{"formula": "CuInTe2", "sg": "I-42d", "case": "Ti substituting for Cu, 1 in 8", "xc": "DFT-PBEsol", "remark": "doubtful: the moment doesn't fit the electron count, so bands are partly filled on this k-mesh", "net spin magnetic moment per cell [μ_B]": 2.185, "largest atomic spin magnetic moment [μ_B]": 1.215}
{"formula": "Mg₂BeCdS₄", "sg": "No. 160", "xc": "DD-r²SCANH", "computed widest band gap in the vicinity of the Fermi level [eV]": 4.055, "computed energy gap between occupied and unoccupied states [eV]": 4.055}
{"formula": "SnZrBr₆", "sg": "No. 12", "case": "two-dimensional crystal, 1L", "xc": "MACE-MPA-0+D3(BJ) (machine-learned potential)", "ΔE_f [eV per atom]": -1.37}
{"formula": "Ti₅MoC₄Si₂", "sg": "No. 156", "case": "neutral Ti-on-Mo antisite defect, 48-atom supercell, referenced to the pure elements", "xc": "DFT (r2SCAN)", "remark": "doubtful", "defect formation enthalpy ΔH_f [eV]": -1.28}
{"formula": "Ti₂MoAl", "sg": "No. 123", "xc": "r²SCAN+SOC", "ΔE_f [eV per atom]": -0.37}
{"formula": "VCuZn₆", "sg": "No. 123", "case": "neutral vanadium-on-Zn antisite defect (next to 2 Cu, 2 V and 8 Zn), supercell of 32 atoms", "xc": "hybrid DFT (HSE06)", "DOS near E_F (about ±0.4 eV) [states/eV per atom]": 0.288}
{"formula": "Hf2ZrN", "sg": "Pnna", "case": "(110) surface, 9.4 Å film", "xc": "DFT-PBEsol", "surface energy σ [J m⁻²]": 2.26}
{"formula": "LuPdAs", "sg": "No. 157", "case": "neutral H at an interstitial site, supercell of 27 atoms", "xc": "AM05", "computed energy gap between occupied and unoccupied states [eV]": 0.000}